MoCoSeO6 in P21212, orthorhombic was studied in r²SCAN+U+rVV10, where its net moment equals 0.00 μB/atom.